Calculated properties

## trigonal Tl3Cu2CdF9 [No. 164]
r2SCAN results
μ_0M_s: 0.11 T
DOS spin polarization at EF: -100 %

## orthorhombic La7Pt2Ge2 [No. 44]
r2SCAN results
μ_0M_s: 0.11 T
DOS spin polarization at EF: 8 %

## Nb3Fe8Ir [R3m]
r2SCAN results
μ_0M_s: 1.32 T
DOS spin polarization at EF: 0.0 %

## CoHf2N2 [I4/mmm]
r2SCAN results
μ_0M_s: 0.16 T
DOS spin polarization at EF: 80 %

## Cs2Pu3S6 [C2/m]
r2SCAN+rVV10 results
μ_0M_s: 0.46 T

## orthorhombic Sc5Te2 [No. 63]
r2SCAN results
μ_0M_s: 0.082 T
DOS spin polarization at EF: 5 %

## rhombohedral Na3U3SnS8 [No. 166]
r2SCAN results
μ_0M_s: 0.22 T
DOS spin polarization at EF: 100 %

## Sr3US7 [Imm2]
r2SCAN+rVV10 results
μ_0M_s: 0.085 T

## orthorhombic La3CoO6 [No. 36]
r2SCAN+U results
μ_0M_s: 0.29 T

## hexagonal MoMnSi [No. 189]
r2SCAN results
μ_0M_s: 0.28 T
DOS spin polarization at EF: 26 %

## Sc7Cu2Se2 [Imm2]
r2SCAN results
μ_0M_s: 0.12 T
DOS spin polarization at EF: 20 %

## K3Ca2PuO6 [C2/m]
r2SCAN+U results
μ_0M_s: 0.18 T

## monoclinic FeP5O15 [No. 11]
r2SCAN+U+rVV10 results
μ_0M_s: 0.28 T

## orthorhombic CuMnCrSe4 [No. 74]
r2SCAN results
μ_0M_s: 0.50 T
DOS spin polarization at EF: 78 %

## Cs3TiF6 [Immm]
r2SCAN+U results
μ_0M_s: 0.053 T

## Sc4CoIn3 [P4/mmm]
r2SCAN results
μ_0M_s: 0.023 T
DOS spin polarization at EF: -15 %

## rhombohedral RbTl2PuI6 [No. 146]
r2SCAN+rVV10 results
μ_0M_s: 0.12 T

## Cs2Ac2PuO6 [C2/m]
r2SCAN+U results
μ_0M_s: 0.18 T

## tetragonal MgNi9Sb2 [No. 123]
r2SCAN results
μ_0M_s: 0.073 T
DOS spin polarization at EF: -40 %

## ZnIn2CrO6 [P1]
r2SCAN+U results
μ_0M_s: 0.21 T

## rhombohedral TaNb2Co9 [No. 166]
r2SCAN results
μ_0M_s: 0.45 T
DOS spin polarization at EF: -90 %

## monoclinic Sr2Cu2US5 [No. 12]
r2SCAN results
μ_0M_s: 0.11 T

## monoclinic Rb4Zr6BCl18 [No. 12]
r2SCAN+rVV10 results
μ_0M_s: 0.015 T

## monoclinic Mn2TiSe4 [No. 8]
r2SCAN results
μ_0M_s: 0.001 T
DOS spin polarization at EF: 71 %